Calculated properties

Compound	Symmetry	Case	Theory	Result
BaW2S6	C2/m	-	LDA	electron effective mass 0.57 m0
TaNbWMo	F-43m	-	HISS	calculated energy band gap 0.00 eV
Cs3H2F	Immm	+0.75% biaxial strain in the (001) plane	r2SCAN	maximum distance from Cs to its first-shell neighbors 3.198 Å; strain perpendicular to the (001) plane -0.517 %
Ni2AuGa	Cmmm	-	HSE06	calculated energy band gap 0.00 eV